formula	functional	work per unit area to separate the interface into two free surfaces [J/m2]	shortest distance across the interface [Å]	potential step due to the interface dipole [eV]
film of zinc gallate (111) on ScAlN$_2$(100) [wurtzite (11-20)], lattice match 2	r2SCAN+rVV10	2.98	1.79	-0.834